Calculated properties

When Mn on Hf's site in monoclinic HfO2 (P21/c) (net spin 3 μB at charge 0 and 4 μB at charge -1) is calculated with HISS + one-dimensional multiphonon theory with HSE06 coupling (remark: the host also self-traps holes; other routes probably dominate; depends on where the coupling is taken; such values missed their lab check badly, and real capture can be far faster), the direct NMP hole capture cross section, 300 K, charge state -1 is 2.1e-16 cm².
When Be_In in cubic diindium trioxide (In site, CN = 6 (O), d_avg = 2.19 Å, M = 1 μB (q = 0), 0 μB (q = -1)) is calculated with DD-r2SCAN + one-dimensional multiphonon theory with HSE06 coupling (remark: the same atoms are lower as another defect; such values missed their lab check badly, and real capture can be far faster), the σn(T = 300 K) for direct multiphonon capture of an electron at a defect of charge 0 is 1.5e-18 cm².
We ran HSE06 + one-dimensional multiphonon theory on N_Si in diamond cubic elemental silicon (Fd-3m) (μ_tot(q = 0) = 1 μB, μ_tot(q = -1) = 0 μB) (remark: such values missed their lab check badly, and real capture can be far faster) and found that its σn(T = 300 K) for direct multiphonon capture of an electron at a defect of charge 0 is 5.5e-14 cm², its σn(T = 150 K) for direct multiphonon capture of an electron at a defect of charge 0 is 8.9e-14 cm², its σn(T = 450 K) for direct multiphonon capture of an electron at a defect of charge 0 is 4e-14 cm², its direct multiphonon rate coefficient for electron capture at T = 300 K into the defect with initial charge q = 0 is 1.1e-06 cm³/s and its Eσ for electron capture near 300 K, initial charge state q = 0 is -0.02 eV.
We ran HSE06 + one-dimensional multiphonon theory on the V_C-V_C associate in 4H-carborundum (P63mc) (C(h) and C(k) sites, total magnetization 1 μ_B (q = +3) and 0 μ_B (q = +2)) (remark: the pair isn't bound at some charges; one vibration describes it poorly; the repulsion is overstated; such values missed their lab check badly, and real capture can be far faster) and found that its direct NMP hole capture cross section, 300 K, charge state +2 is 5.1e-21 cm², its direct NMP hole capture cross section, 150 K, charge state +2 is 1.6e-22 cm², its direct NMP hole capture cross section, 450 K, charge state +2 is 2.7e-20 cm², its direct multiphonon rate coefficient for hole capture at T = 300 K into the defect with initial charge q = +2 is 4.7e-14 cm³/s and its apparent activation energy Eσ for hole capture at charge +2, from the cross-section near 300 K is 0.12 eV.
We ran HSE06 + one-dimensional multiphonon theory on Ta on Si's site in beta-Si3N4 (P63/m) (net spin 0 μB at charge -1 and 1 μB at charge -2) (remark: the spin is unsure; other routes probably dominate; such values missed their lab check badly, and real capture can be far faster) and found that its σn(T = 300 K) for direct multiphonon capture of an electron at a defect of charge -1 is 3.3e-20 cm², its σn(T = 150 K) for direct multiphonon capture of an electron at a defect of charge -1 is 5.5e-21 cm², its σn(T = 450 K) for direct multiphonon capture of an electron at a defect of charge -1 is 6.8e-20 cm², its direct multiphonon rate coefficient for electron capture at T = 300 K into the defect with initial charge q = -1 is 4.5e-13 cm³/s and its Eσ for electron capture near 300 K, initial charge state q = -1 is 0.05 eV.
When Hf on Si's site next to a vacancy of O in α-quartz SiO2 (P3221) (net spin 1 μB at charge +1 and 0 μB at charge 0) is calculated with HSE06 + one-dimensional multiphonon theory (remark: one charge is never the lowest (negative U); such values missed their lab check badly, and real capture can be far faster), the direct NMP hole capture cross section, 300 K, charge state 0 is 8.8e-18 cm², the direct NMP hole capture cross section, 150 K, charge state 0 is 7.1e-18 cm², the direct NMP hole capture cross section, 450 K, charge state 0 is 1.4e-17 cm², the direct multiphonon rate coefficient for hole capture at T = 300 K into the defect with initial charge q = 0 is 5e-11 cm³/s and the apparent activation energy Eσ for hole capture at charge 0, from the cross-section near 300 K is 0.02 eV.
When interstitial Rh in wurtzite GaN (P63mc) (net spin 2 μB at charge +1 and 1 μB at charge 0) is calculated with DD-r2SCAN + one-dimensional multiphonon theory with HSE06 coupling (remark: one vibration describes it poorly; other routes probably dominate; such values missed their lab check badly, and real capture can be far faster), the σn(T = 300 K) for direct multiphonon capture of an electron at a defect of charge +1 is 3.9e-15 cm².
When As_O in β-gallium sesquioxide (C2/m) (O site with Ga coordination number 3 and average bond distance 1.91 Å, supercell moment 0 μB for charge +1, 1 μB for charge 0, metastable atomic arrangement for charge +1) is calculated with r2SCAN + one-dimensional multiphonon theory with HSE06 coupling (remark: a lower electronic state was found; one charge is never the lowest (negative U); one vibration describes it poorly; the host also self-traps holes; such values missed their lab check badly, and real capture can be far faster), the direct NMP hole capture cross section, 300 K, charge state 0 is 3.1e-18 cm².
When Pd_Al in α-aluminum(III) oxide (μ_tot(q = -2) = 1 μB, μ_tot(q = -3) = 0 μB) is calculated with DD-r2SCAN + one-dimensional multiphonon theory with HSE06 coupling (remark: other routes probably dominate; such values missed their lab check badly, and real capture can be far faster), the σn(T = 300 K) for direct multiphonon capture of an electron at a defect of charge -2 is 1.5e-21 cm².
When W_Zr in monoclinic zirconium(IV) oxide (P21/c) (μ_tot(q = +2) = 0 μB, μ_tot(q = +1) = 1 μB) is calculated with HSE06 + one-dimensional multiphonon theory (remark: other routes probably dominate; such values missed their lab check badly, and real capture can be far faster), the σn(T = 300 K) for direct multiphonon capture of an electron at a defect of charge +2 is 5e-18 cm², the σn(T = 150 K) for direct multiphonon capture of an electron at a defect of charge +2 is 3.5e-18 cm², the σn(T = 450 K) for direct multiphonon capture of an electron at a defect of charge +2 is 1.3e-17 cm², the direct multiphonon rate coefficient for electron capture at T = 300 K into the defect with initial charge q = +2 is 3.4e-11 cm³/s and the Eσ for electron capture near 300 K, initial charge state q = +2 is 0.04 eV.
We ran DD-r2SCAN + one-dimensional multiphonon theory with HSE06 coupling on the H_i-C_Ge associate in alpha-germanium (total magnetic moment 1 μB for q = 0 and 0 μB for q = -1, metastable configuration at q = -1) (remark: from an extrapolated curve; other routes probably dominate; such values missed their lab check badly, and real capture can be far faster) and found that its direct NMP hole capture cross section, 300 K, charge state -1 is 1.8e-15 cm².
When Cr_Ga in indium gallium zinc oxide (P2/m) (cation-ordered cell, M = 2 μB at charge +1, M = 3 μB at charge 0) is calculated with HISS + one-dimensional multiphonon theory with HSE06 coupling (remark: such values missed their lab check badly, and real capture can be far faster), the direct NMP hole capture cross section, 300 K, charge state 0 is 2.8e-16 cm².